Benchmark for Si-I

### Cohesive energy
| source | value | notes |
|---|---|---|
| DFT-r2SCAN | 4.67 eV/atom | calculated |
| AFQMC on cohesion (with the RPA's size correction) | 4.758 eV/atom | calculated |
| AFQMC | 4.748 eV/atom | calculated |
| diffusion Monte Carlo on cohesion (with LDA's fixed nodes) | 4.64 eV/atom | calculated |
| the RPA on formation and cohesion (on r2SCAN's orbitals) | 4.46 eV/atom | calculated |
| r2SCAN+rVV10 | 4.82 eV/atom | calculated |
| DFT-PBE | 4.56 eV/atom | calculated |
| experiment | 4.66 eV per atom | diamond, 0 K |
| experiment | 4.64 eV per atom | at 0 K |
| experiment | 4.63 eV per atom | 0 K |
| experiment | 4.62 eV per atom | - |

### C33
| source | value | notes |
|---|---|---|
| DFT-PBE | 153 GPa | calculated |
| rev-vdW-DF2 | 153 GPa | calculated |
| DFT-PBEsol | 156 GPa | calculated |
| HSEsol | 171 GPa | calculated |
| DFT-r2SCAN | 168 GPa | calculated |
| DFT (LDA) | 161 GPa | calculated |
| PBE0 | 170 GPa | calculated |
| MS2 | 173 GPa | calculated |
| vdW-DF-cx | 155 GPa | calculated |
| B3LYP | 163 GPa | calculated |
| rVV10 | 150 GPa | calculated |
| DFT-HSE06 | 169 GPa | calculated |
| r2SCAN+D3 | 169 GPa | calculated |
| BEEF-vdW | 157 GPa | calculated |
| experiment | 165.7 GPa | single crystal, literature standard; sample axes, axes 1 and 2 not cube axes |
| experiment | 166.1 GPa | single crystal, sample axes, axes 1 and 2 not cube axes, laser ultrasonics group velocity |

### Longitudinal speed of sound
| source | value | notes |
|---|---|---|
| PBE+D3 | 8.68 km/s | calculated |
| MS2 | 9.18 km/s | calculated |
| r2SCAN+D4 | 9.03 km/s | calculated |
| DFT-PBEsol | 8.697 km/s | calculated |
| DFT (LDA) | 8.781 km/s | calculated |
| PET-MAD-S 1.6 (machine-learned potential) | 8.355 km/s | calculated |
| revPBE | 8.662 km/s | calculated |
| SevenNet-0 (machine-learned potential) | 8.522 km/s | calculated |
| EDIP (force field) | 8.943 km/s | calculated |
| WC | 8.666 km/s | calculated |
| DFT-PBE | 8.694 km/s | calculated |
| Tersoff (force field) | 8.462 km/s | calculated |
| r2SCAN+rVV10 | 9.041 km/s | calculated |
| DFT-r2SCAN | 9.044 km/s | calculated |
| experiment | 8433 m/s, or 8.433 km/s | diamond structure |